* NaMnFeH$_{7}$ (space group R3m, rhombohedral): DFT (PBE) largest atomic moment 3.53 μB, magnetisation 0.00 T, lead of parallel spins over the best other order -9 meV per magnetic atom
* LiMnCoSi (space group F$\bar{4}$3m, cubic): DFT (PBE) largest atomic moment 2.81 μB, magnetisation 0.78 T, size of the spin polarisation at Fermi level 100 %, lead of parallel spins over the best other order 149 meV per magnetic atom
* LiMg$_{2}$MnO$_{4}$ (space group C2/m, monoclinic): DFT (PBE) largest atomic moment 3.35 μB, magnetisation 0.63 T, size of the spin polarisation at Fermi level 100 %, lead of parallel spins over the best other order 77 meV per magnetic atom
* Pa(BH4)4 (space group I-42m): r2SCAN+rVV10 (remark: the magnetic order is undecided) largest atomic moment 0.81 μB, magnetisation 0.08 T, size of the spin polarisation at Fermi level 100 %
* Fr$_{3}$NiCl$_{5}$ (space group P2$_{1}$/m, monoclinic): r2SCAN+U largest atomic moment 1.67 μB, magnetisation 0.00 T, lead of parallel spins over the best other order -3 meV per magnetic atom
* Ni$_{2}$CoF$_{6}$ (space group P312, trigonal): DFT (PBE) largest atomic moment 2.52 μB, magnetisation 0.34 T, lead of parallel spins over the best other order -54 meV per magnetic atom
* BaBi$_{2}$O$_{4}$Cl (space group Cmmm, orthorhombic): r2SCAN+rVV10 largest atomic moment 0.25 μB, size of the spin polarisation at Fermi level 0.0 %
* K$_{2}$CoO$_{3}$ (space group P$\bar{1}$, triclinic): r2SCAN+U largest atomic moment 2.84 μB, magnetisation 0.00 T, lead of parallel spins over the best other order -82.2 meV per magnetic atom
* Mn$_{5}$Ni$_{4}$Be$_{2}$Sb (space group P4/mmm, tetragonal): r2SCAN+rVV10 (remark: the magnetic order is undecided) largest atomic moment 3.81 μB, magnetisation 0.00 T, size of the spin polarisation at Fermi level 0.0 %, lead of parallel spins over the best other order -65 meV per magnetic atom
* YCr$_{4}$Al$_{8}$ (space group I4/mmm, tetragonal): r2SCAN meta-GGA largest atomic moment 2.89 μB, magnetisation 0.00 T, size of the spin polarisation at Fermi level 0.0 %, lead of parallel spins over the best other order -408 meV per magnetic atom
* NaMn3O6 (space group P1): r2SCAN meta-GGA (remark: the magnetic order is undecided) largest atomic moment 4.00 μB, magnetisation 0.00 T, lead of parallel spins over the best other order -15 meV per magnetic atom
* SrNi2AlO6 (space group C2/m): r2SCAN meta-GGA (remark: the magnetic order is undecided) largest atomic moment 0.48 μB, magnetisation 0.10 T, size of the spin polarisation at Fermi level 100 %, lead of parallel spins over the best other order 1.2 meV per magnetic atom
* NiPd (space group P4/nmm): DFT (PBEsol) largest atomic moment 0.81 μB, magnetisation 0.45 T, size of the spin polarisation at Fermi level 73 %, lead of parallel spins over the best other order 15 meV per magnetic atom
* MnVO4 (space group I41md): r2SCAN meta-GGA largest atomic moment 2.63 μB, magnetisation 0.82 T, size of the spin polarisation at Fermi level 100 %, lead of parallel spins over the best other order 14 meV per magnetic atom
* V$_{3}$Fe$_{2}$Si$_{3}$N (space group P6$_{3}$/mcm, hexagonal): DFT (PBEsol) largest atomic moment 0.98 μB, magnetisation 0.21 T, size of the spin polarisation at Fermi level 21 %, lead of parallel spins over the best other order 7 meV per magnetic atom
* MnNi$_{2}$As (space group Fm$\bar{3}$m, cubic): r2SCAN meta-GGA largest atomic moment 3.76 μB, magnetisation 1.05 T, size of the spin polarisation at Fermi level 19 %, lead of parallel spins over the best other order 62.3 meV per magnetic atom
* K2NiCoCl6 (space group P-3m1): r2SCAN+U+rVV10 largest atomic moment 2.65 μB, magnetisation 0.00 T, lead of parallel spins over the best other order -2 meV per magnetic atom
* Cs$_{2}$MnBr$_{4}$ (space group Cmc2$_{1}$, orthorhombic): r2SCAN+U+rVV10 (remark: the magnetic order is undecided) largest atomic moment 4.38 μB, magnetisation 0.20 T, lead of parallel spins over the best other order 0.0 meV per magnetic atom
* Mn$_{2}$OsO$_{3}$(OH)$_{3}$ (space group P6$_{3}$cm, hexagonal): r2SCAN+rVV10 (remark: the magnetic order is undecided) largest atomic moment 3.98 μB, magnetisation 0.69 T, size of the spin polarisation at Fermi level 100 %, lead of parallel spins over the best other order 0.0 meV per magnetic atom
* Mn$_{2}$(CN$_{2}$)N (space group R$\bar{3}$m, rhombohedral): r2SCAN meta-GGA largest atomic moment 3.66 μB, magnetisation 0.00 T, size of the spin polarisation at Fermi level 0.0 %, lead of parallel spins over the best other order -153 meV per magnetic atom
* Rb$_{2}$NiPdF$_{6}$ (space group P4/mmm, tetragonal): r2SCAN+U largest atomic moment 1.72 μB, magnetisation 0.00 T
* CsMnFeS$_{3}$ (space group C222$_{1}$, orthorhombic): HSE06 hybrid DFT largest atomic moment 4.02 μB, magnetisation 0.00 T
* Fe$_{2}$P$_{2}$O$_{7}$ (space group P$\bar{1}$, triclinic): r2SCAN+U largest atomic moment 3.42 μB, magnetisation 0.00 T, lead of parallel spins over the best other order -3 meV per magnetic atom
* HfTaCo$_{2}$ (space group Fm$\bar{3}$m, cubic): r2SCAN meta-GGA largest atomic moment 1.53 μB, magnetisation 0.56 T, size of the spin polarisation at Fermi level 76 %
* Ag$_{2}$MgFe$_{2}$S$_{5}$ (space group Cmc2$_{1}$, orthorhombic): r2SCAN meta-GGA largest atomic moment 3.41 μB, magnetisation 0.00 T, lead of parallel spins over the best other order -477 meV per magnetic atom
* RbNiF$_{4}$ (space group P$\bar{1}$, triclinic): DFT (PBE) largest atomic moment 0.86 μB, magnetisation 0.02 T, size of the spin polarisation at Fermi level 12 %, lead of parallel spins over the best other order -2 meV per magnetic atom
* Sr$_{2}$TlIn (space group Fm$\bar{3}$m, cubic): r2SCAN meta-GGA largest atomic moment 0.30 μB, magnetisation 0.00 T, size of the spin polarisation at Fermi level 27 %
* Zn$_{3}$CoO$_{4}$ (space group Pmn2$_{1}$, orthorhombic): r2SCAN meta-GGA largest atomic moment 2.37 μB, magnetisation 0.00 T, size of the spin polarisation at Fermi level 0.0 %, lead of parallel spins over the best other order -36 meV per magnetic atom
* Th6Mn23-type Zr$_{6}$Fe$_{23}$: r2SCAN meta-GGA largest atomic moment 2.81 μB, magnetisation 1.45 T, size of the spin polarisation at Fermi level 33 %, lead of parallel spins over the best other order 63 meV per magnetic atom
* Gd$_{2}$Mn$_{2}$I (space group P6$_{3}$/mmc, hexagonal): DFT (PBE) largest atomic moment 6.96 μB, magnetisation 1.35 T, size of the spin polarisation at Fermi level 21 %
* Cr$_{2}$V$_{3}$Se$_{6}$ (space group R$\bar{3}$, rhombohedral): r2SCAN meta-GGA largest atomic moment 3.04 μB, magnetisation 0.49 T, lead of parallel spins over the best other order -84 meV per magnetic atom
* Co$_{3}$Ni$_{2}$Rh (space group P$\bar{6}$2m, hexagonal): r2SCAN+rVV10 largest atomic moment 2.02 μB, magnetisation 1.40 T, size of the spin polarisation at Fermi level 40 %, lead of parallel spins over the best other order 153 meV per magnetic atom